First-principles data

- H diffusion along the (11-21)[1-100] symmetric tilt grain boundary in hcp Ti: PBEsol (remark: the same calculation in r2SCAN missed its lab check) ΔE_seg (reference: most stable solute site in bulk Ti, negative = segregation favored) 0.22 eV